Calculated properties

We ran RPBE//rev-vdW-DF2 on the reaction ScCp2Cl* → Sc(cyclo[CCHCHCHCH])CpCl* + H* on Al/Sc-terminated Al3Sc(111) precovered with 10.3 Sc per nm² (A = 2.03 nm²) (remark: the surface itself rearranges) and found that its transition-state energy referenced to the vapour-phase reactant is -0.78 eV.

We ran DFT (PBEsol) on W diffusion along the Σ5 (001) twist grain boundary in fcc Rh (remark: the same calculation in r2SCAN missed its lab check) and found that its segregation energy relative to the most stable site in bulk Rh (negative = favourable) is -0.18 eV.

When S replacing O next to N replacing O in ZnO (zinc(II) oxide) (charge +2, spin 1/2, about C1 symmetry, nucleus: S with 1 N at 1.67 Å and 3 Zn at 2.33 to 2.38 Å, part of the defect, 1.67 Å from the atom with the most spin) is calculated with DD-PBE0 on HSE06 geometries (remark: the isotropic part lacks core polarization), the A_iso(³³S) is 5.33 MHz and the anisotropic ³³S hyperfine parameter b (A∥ = a + 2b) is 36.5 MHz.

We ran HSE06 on r²SCAN geometries on a Ga atom (bonded to 4 O at 1.80 to 1.87 Å) in amorphous oxide of Ga and Zn in the atomic ratio 5:1 (defect-free quenched configuration #7) (remark: such values missed their lab check; a learned potential made the glass) and found that its C_Q (e²qQ/h) of ⁷¹Ga is -8.2 MHz.